Simulation summary

Mn4 O3 S3 in R32, biaxial ε∥ = +3%, (0001) plane by PBE+D2 → magnetic moment 0.00 Bohr magnetons per atom
Mo1 Ru1 Si1 in F-43m by DFT (LDA) → volume 15.6 Å³/atom